formula, symmetry, theory, result
rubidium manganese iron chloride RbMnFeCl5, "C2/c, no. 15", r2SCAN+U+rVV10, Fe–Cl nearest-neighbor distance 2.32 Å; Mn–Cl nearest-neighbor distance 2.43 Å; Rb–Cl nearest-neighbor distance 3.18 Å
intermetallic CoNiIr, "Imm2, no. 44", r2SCAN, cobalt 3d density of states at the Fermi energy per eV per cobalt atom 0.94; nickel 3d density of states at the Fermi energy per eV per nickel atom 0.93; iridium 5d density of states at the Fermi energy per eV per iridium atom 0.90